Simulation summary

Q: What does HSEsol give for Ca2SnSe4 (space group Pbam)?
A: The calculated minimum direct band gap is 0.925 eV.

Q: What does rVV10 give for a sheet of orthorhombic ordered SnSe1.5Te0.5 (space group Pmn21, No. 31) (1L) (remark: doubtful)?
A: The electron work function is 5.35 eV.

Task: estimate the HSE06 result for L12 Tl3Tb (remark: not the ground state).
Answer: net magnetization 1.50 μB per atom

Task: estimate the r²SCAN result for rhombohedral AlPd6La2(0001) (space group R-3m, No. 166) (slab thickness = 17.4 Å).
Answer: E_surf 0.98 J m⁻²